{"formula": "fergusonite LuO₄Ta", "sg": "C2/c", "case": "Pd substituting for Lu, 1 in 4", "xc": "HSE06", "energy of substitution [eV]": 10.57}
{"formula": "AuMg₂Zn₃", "sg": "R3̄m", "case": "Cu substituting for Mg, 1 in 8", "xc": "optPBE-vdW", "remark": "doubtful: it includes the strain energy of another functional's geometry", "energy of substitution [eV]": 0.62}
{"formula": "MoS₈Ta₂W", "sg": "P6̄m2", "case": "Nb substituting for W, 1 in 4", "xc": "rev-vdW-DF2", "energy of substitution [eV]": -0.84}
{"formula": "FIrS", "sg": "R3m", "case": "Sb substituting for S, 1 in 16", "xc": "SevenNet-l3i5+D3(BJ) (machine-learned potential)", "energy of substitution [eV]": 0.93}
{"formula": "Cd₃STe₂", "sg": "P1", "case": "As substituting for Te (site 1 of 4), 1 in 8", "xc": "PET-OMAD-S (machine-learned potential)", "energy of substitution [eV]": 1.19}
{"formula": "pyrite-type PdN2", "sg": "Pa-3", "case": "Li substituting for Pd, 1 in 16", "xc": "PET-MAD-S 1.6 (machine-learned potential)", "energy of substitution [eV]": -2.25}
{"formula": "CrO₂Sn", "sg": "R3̄m", "case": "N substituting for O, 1 in 14", "xc": "r²SCAN+rVV10", "remark": "doubtful: it includes the strain energy of another functional's geometry", "energy of substitution [eV]": 3.18}
{"formula": "AlCaGa₃", "sg": "I4mm", "case": "Ge substituting for Al, 1 in 9", "xc": "r²SCAN+D3(BJ)", "energy of substitution [eV]": 0.12}
{"formula": "Al₂CaSe₄", "sg": "Cccm", "case": "Si substituting for Al, 1 in 12", "xc": "PBEsol", "energy of substitution [eV]": 2.40}
{"formula": "BiCSc₂Y", "sg": "P2/m", "case": "Ge substituting for Bi, 1 in 6", "xc": "r2SCAN", "energy of substitution [eV]": -0.34}
{"formula": "Ag₇Cu₂", "sg": "P3̄m1", "case": "Pt substituting for Ag (site 2 of 4), 1 in 28", "xc": "PET-MAD-S 1.6 (machine-learned potential)", "energy of substitution [eV]": -0.44}
{"formula": "CaY2ZrP4", "sg": "P2/m", "case": "Nb substituting for Zr, 1 in 4", "xc": "optB88-vdW", "remark": "doubtful: it includes the strain energy of another functional's geometry", "energy of substitution [eV]": 1.69}
{"formula": "NbAu2", "sg": "P6/mmm", "case": "Ga substituting for Nb, 1 in 9", "xc": "PBEsol+D3(BJ)+SOC", "remark": "doubtful", "energy of substitution [eV]": 1.28}
{"formula": "2H-Te₂W", "sg": "P6₃/mmc", "case": "Ce substituting for W, 1 in 8", "xc": "r2SCAN", "remark": "doubtful: it includes the strain energy of another functional's geometry", "energy of substitution [eV]": -1.05}
{"formula": "Cu₂HgSnTe₄", "sg": "I4̄2m", "case": "Pd substituting for Sn, 1 in 4", "xc": "r2SCAN", "energy of substitution [eV]": 0.73}
{"formula": "CuZn₁₅", "sg": "P6̄m2", "case": "Ga substituting for Zn (site 1 of 5), 1 in 45", "xc": "PET-OMat-S (machine-learned potential)", "energy of substitution [eV]": 0.30}
{"formula": "FeGaHf₄", "sg": "P4/mcc", "case": "Pb substituting for Ga, 1 in 4", "xc": "r2SCAN", "energy of substitution [eV]": 1.01}
{"formula": "Tl2InTiCl6", "sg": "R-3", "case": "Mn substituting for Ti, 1 in 4", "xc": "PBEsol", "energy of substitution [eV]": 1.67}
{"formula": "Ru₂TaTi₃", "sg": "P4/mmm", "case": "Mo substituting for Ta, 1 in 4", "xc": "r2SCAN", "energy of substitution [eV]": 0.06}
{"formula": "Pt3In2", "sg": "P63/mmc", "case": "Hf substituting for In (site 2 of 3), 1 in 16", "xc": "SG4", "remark": "doubtful: it includes the strain energy of another functional's geometry", "energy of substitution [eV]": -0.95}
{"formula": "Sc2Ir", "sg": "Fd-3m", "case": "Ti substituting for Sc (6-fold site), 1 in 16", "xc": "TM", "energy of substitution [eV]": -0.39}
{"formula": "CsF₃Sr", "sg": "Pm3̄m", "case": "O substituting for F, 1 in 21", "xc": "HSE06", "energy of substitution [eV]": 4.14}
{"formula": "Al₇MgSr₂", "sg": "P4̄m2", "case": "Ge substituting for Al (site 3 of 5), 1 in 28", "xc": "LDA", "remark": "doubtful: it includes the strain energy of another functional's geometry", "energy of substitution [eV]": -0.09}
{"formula": "Al₂GaIn₃Sb₆", "sg": "Pmm2", "case": "P substituting for Sb (site 3 of 4), 1 in 24", "xc": "HSE06", "energy of substitution [eV]": -0.22}